wurtzite GaN (space group No. 186), Fe_Ga-Li_i associate, charge +1, spin 5/2, about Cs symmetry, nucleus: Ga with 4 N at 1.94 to 1.95 Å, 3.19 Å from the atom with the most spin, mean of 2 alike, the higher in isotropic coupling's size of 2 such | PBEsol on HSE06 geometries (remark: the isotropic part lacks core polarization) | ⁶⁹Ga isotropic hyperfine coupling: 9.90 MHz | anisotropic part (A∥ − a_iso)/2 of the ⁶⁹Ga hyperfine interaction: 1.23 MHz
cubic GaAs, Se_As-H_i associate, charge +1, spin 1/2, about C3v symmetry, nucleus: Ga with 4 As at 2.44 to 2.45 Å, 6.82 Å from the atom with the most spin, mean of 3 alike | DD-PBE0 on HSE06 geometries (remark: this charge is never the stable one; the isotropic part lacks core polarization) | ⁶⁹Ga isotropic hyperfine coupling: 35.6 MHz | anisotropic part (A∥ − a_iso)/2 of the ⁶⁹Ga hyperfine interaction: 3.11 MHz
monoclinic Ga2O3, Sr_Ga, charge +1, spin 1, on the Ga site with 6 O at a mean 2.00 Å, about Cs symmetry, nucleus: Ga with 6 O at 1.93 to 2.07 Å, 2.07 Å from the atom with the most spin, mean of 2 alike | HSE06 hybrid DFT (remark: a lower, rearranged state exists; the isotropic part lacks core polarization) | ⁶⁹Ga isotropic hyperfine coupling: -17.0 MHz | anisotropic part (A∥ − a_iso)/2 of the ⁶⁹Ga hyperfine interaction: 0.28 MHz
zinc blende GaP, P_Ga, charge +1, spin 1/2, about C3v symmetry, nucleus: Ga with 4 P at 2.34 to 2.39 Å, 6.14 Å from the atom with the most spin, mean of 3 alike | r2SCAN on HSE06 geometries (remark: the isotropic part lacks core polarization; in a test radical the isotropic part was over 25% off the all-electron value) | ⁶⁹Ga isotropic hyperfine coupling: 45.6 MHz | anisotropic part (A∥ − a_iso)/2 of the ⁶⁹Ga hyperfine interaction: 2.51 MHz